Simulation summary

Measurements on SiO2 (amorphous) find an electron affinity of 0.9 eV (298 K). Within DFT (PBEsol), a (1 1 0) slab of rutile-type SiO₂ (14.8 Å thick film) is found to have an electron affinity (EA) of 4.0 eV.
Within DFT (PBEsol), a (101̄0) slab of Sc₂InN₃ (space group P3̄m1) (8.4 Å thick film) is found to have an electron affinity (EA) of 3.5 eV.
Within DFT (PBEsol), a (0 1 0) slab of HfSiO₄ (space group Cmmm) (9.8 Å thick film) is found to have an electron affinity (EA) of 5.9 eV.
In experiments on the (10-10) surface of ZnO (P63mc), the electron affinity is 4.6 eV (single crystal, (10-10) face, sputtered and annealed, extrapolated to time zero after annealing, ARUPS). A (101̄0) slab of wurtzite ZnO (8.5 Å thick film) was studied in DFT (PBE), where its electron affinity (EA) equals 4.7 eV.
A (112̄0) slab of Al₃PAs₂ (space group P3m1) (4.0 Å thick film) was studied in optB88-vdW, where its electron affinity (EA) equals 3.9 eV.
In the lab, HfO2 (phase not stated) shows an electron affinity of 2.5 eV. A (0 1 0) slab of m-HfO₂ (7.8 Å thick film) was studied in DFT (PBE), where its electron affinity (EA) equals 1.7 eV.
A nanosheet of In₃Se₂S (space group Cm) (1L) was studied in HSE06@PBE, where its electron affinity (EA) equals 4.1 eV.
A (112̄0) slab of ordered Cd₀.₅Hg₀.₅S (space group P3m1) (6.3 Å thick film) was studied in DFT (r2SCAN), where its electron affinity (EA) equals 4.2 eV.